Calculated properties

AlH(CH3CH(CH3)O) on the Al-terminated Al3Ti(110) surface by rev-vdW-DF2 => Al–H bond length in the adsorbate 1.60 Å